{"formula": "TmPd6Bi", "sg": "No. 123", "xc": "r2SCAN", "formation energy [eV per atom]": -0.60}
{"formula": "VCrB4", "sg": "No. 191", "xc": "r2SCAN", "formation energy [eV per atom]": -0.56}
{"formula": "Bi3ScS6", "sg": "P21/m", "case": "no spin", "xc": "r2SCAN", "formation energy [eV per atom]": -0.82}
{"formula": "Y3Cu11", "sg": "Immm", "xc": "r2SCAN", "formation energy [eV per atom]": -0.18}
{"formula": "Y2Al", "sg": "Pnma", "xc": "r2SCAN", "formation energy [eV per atom]": -0.34}
{"formula": "Bi15FeV16O64", "sg": "No. 119", "xc": "r2SCAN", "formation energy [eV per atom]": -2.10}
{"formula": "elpasolite-type (NH4)2NaInF6", "xc": "r²SCAN+rVV10", "formation energy [eV per atom]": -1.64}
{"formula": "GaAl26P27", "sg": "No. 216", "xc": "B3LYP", "formation energy [eV per atom]": -0.94}